WCrN₂ [P3m1, trigonal] (P3m1-ordered, unlike-pair fraction 6%) was studied in DFT-PBEsol (remark: doubtful: it includes the strain energy of another functional's geometry), where its relative energy vs. P63/mmc ordering equals 48.53 meV per atom. Within DFT-PBE, NbLiO₂ [P3̄m1, trigonal] (remark: doubtful: it includes the strain energy of another functional's geometry) is found to have a relative energy vs. P63/mmc ordering of 496.9 meV per atom. ordered Na₀.₅Li₀.₅S [P6̄m2, hexagonal] was studied in TPSS (remark: doubtful: it includes the strain energy of another functional's geometry), where its relative energy vs. P63/mmc ordering equals 36.55 meV per atom.